crystal, space group, functional, me* [m_e]
LiNa2S2Se2V, P2, r2SCAN+D3(BJ)-ATM, 2.26